{"compound": "a-InGaZnO₄ (low density, 5.24 g/cc)", "system": "O atom (bonded to 2 In and 2 Zn; 3.36 Å from the defect) at an O vacancy holding one H (charge -1; as H on metal; the missing O was bonded to 1 In and 2 Zn; nearest metals In at 1.7 Å, Zn at 1.8 Å, Zn at 1.9 Å, Zn at 2.5 Å and Zn at 3.2 Å)", "method": "LAK on r2SCAN geometries", "remark": "such values missed their lab check; a learned potential made the glass; metals trap two of the electrons, and in HSE06 such forms are almost never as stable as charge +1", "oxygen-17 quadrupolar coupling C_Q [MHz]": 1.87}